{"formula": "Sn2ZrPtS4Se4", "case": "freestanding sheet, uniaxially strained in-plane by +3%, normal to a shortest lattice vector", "xc": "r2SCAN", "a [Å]": 7.337, "b-axis length [Å]": 13.31, "average nearest-neighbor distance [Å]": 2.543, "height difference Δz between the highest and lowest atoms [Å]": 3.250, "minimum first-shell coordination distance d_min of Se [Å]": 2.536, "longest center-to-vertex distance in the Se coordination polyhedron [Å]": 2.724}
{"formula": "WMo3Te8", "sg": "#187", "xc": "rVV10", "a [Å]": 3.598, "c-axis length [Å]": 28.46, "ρ [g/cm3]": 7.766, "average nearest-neighbor distance [Å]": 2.766}
{"formula": "K3IBr2", "sg": "#164", "xc": "PBE", "cell volume per atom [Å³ per atom]": 40.4}
{"formula": "AuScSTe", "sg": "#160", "xc": "PBE", "ρ [g/cm3]": 5.977, "average nearest-neighbor distance [Å]": 2.531, "a [Å]": 4.313, "c-axis length [Å]": 20.78, "average Sc-site bond length (first coordination sphere) [Å]": 2.393}
{"formula": "Y3AlIn2N6", "sg": "P31m", "xc": "PET-OMat-S (machine-learned potential)", "wavenumber of the lowest-lying optical phonon at the Brillouin zone centre (negative if imaginary) [cm^-1]": 110.7}
{"formula": "Na2CuNbO4", "sg": "P-6m2", "case": "at 3 GPa", "xc": "PBE", "a [Å]": 3.470, "c-axis length [Å]": 10.09, "ρ [g/cm3]": 4.207, "average nearest-neighbor distance [Å]": 2.020, "minimum first-shell coordination distance d_min of O [Å]": 1.882, "longest center-to-vertex distance in the O coordination polyhedron [Å]": 2.003}
{"formula": "IrNi3Ge2Si2", "sg": "#6", "xc": "MACE-MPA-0 (machine-learned potential)", "remark": "without LO-TO splitting", "highest phonon wavenumber at q = 0 (without LO–TO splitting) [cm^-1]": 381}
{"formula": "BiTeI", "sg": "#186", "xc": "PBE+D3(BJ)", "cell volume per atom [Å³ per atom]": 37.2}
{"formula": "TlGaSeTe", "sg": "#69", "case": "-0.8% [100] uniaxial strain", "xc": "PBEsol", "total energy per atom referenced to zero strain [meV/atom]": 0.418, "uniaxial stress σ (positive in tension) [GPa]": -0.570}
{"formula": "WSeTe", "sg": "#164", "case": "P-3m1-type order, 0% pairs of dissimilar atoms", "xc": "rev-vdW-DF2", "ρ [g/cm3]": 9.426, "average nearest-neighbor distance [Å]": 2.644, "a [Å]": 3.414, "c-axis length [Å]": 27.25}
{"formula": "K2Na3Ag3Se4", "sg": "Cm", "xc": "RPBE", "conduction-band effective mass [m_e]": 0.26}
{"formula": "cubic Rb2Te", "xc": "rSCAN", "theoretical minimum direct energy gap [eV]": 2.387}